SevenNet-0 (machine-learned potential) gives calcium cyanamide [R-3m] (biaxial ε_∥ = -0.5%, (0001) plane) an energy relative to the unstrained cell of 0.251 meV/atom and a mean in-plane stress, positive in tension of -0.543 GPa.
TPSS gives macedonite (lead titanate) (biaxial ε_∥ = -2.4%, (001) plane) an energy relative to the unstrained cell of 8.568 meV/atom and a mean in-plane stress, positive in tension of -3.784 GPa.
PBE+D3 predicts that Mg3CdN2I2 [Cmm2] (+1.6% [010] uniaxial strain) has an energy relative to the unstrained cell of 1.819 meV/atom and a uniaxial stress, positive in tension of 1.592 GPa.
Stillinger-Weber (force field) predicts that a two-dimensional structure of ordered Mo0.5W0.5Te2 (biaxially strained in plane by +0.75%) has an energy relative to the unstrained cell of 1.341 meV/atom and a mean in-plane stress, positive in tension of 0.765 N/m.
PBEsol gives wurtzite indium nitride (+1.5% (0001) biaxial strain, out-of-plane dimension fixed) an energy relative to the unstrained cell of 6.389 meV/atom and a mean in-plane stress, positive in tension of 4.487 GPa.
PET-OMat-S (machine-learned potential) gives Sr2MgIrO6 [Fm-3m] (+2% biaxial strain in the (111) plane) an energy relative to the unstrained cell of 7.209 meV/atom and a mean in-plane stress, positive in tension of 4.492 GPa.
SevenNet-0 (machine-learned potential) gives BaSrBi [I4/mmm] (biaxial ε_∥ = +1%, (001) plane) an energy relative to the unstrained cell of 0.600 meV/atom and a mean in-plane stress, positive in tension of 0.223 GPa.
PET-OMat-S (machine-learned potential) predicts that MnCu7Sb4 [Amm2] (+2% uniaxial strain along [001]) has an energy relative to the unstrained cell of 2.096 meV/atom and a uniaxial stress, positive in tension of 1.984 GPa.
MACE-MPA-0 (machine-learned potential) gives zinc metasilicate [C2/m] (+1% [010] uniaxial strain) an energy relative to the unstrained cell of 0.817 meV/atom and a uniaxial stress, positive in tension of 2.613 GPa.
PBEsol gives a sheet of Ge3Si3P4As2 (+4% biaxial strain in its plane) an energy relative to the unstrained cell of 28.70 meV/atom and a mean in-plane stress, positive in tension of 3.413 N/m.
PET-OMat-S (machine-learned potential) predicts that L12 Fe3Ge (-0.5% [110] uniaxial strain) has an energy relative to the unstrained cell of 0.173 meV/atom and a uniaxial stress, positive in tension of -0.941 GPa.
PET-OMat-S (machine-learned potential) predicts that HfNbTi2Si4 [Pmmm] (+1.6% biaxial strain in the (100) plane) has an energy relative to the unstrained cell of 4.866 meV/atom and a mean in-plane stress, positive in tension of 3.145 GPa.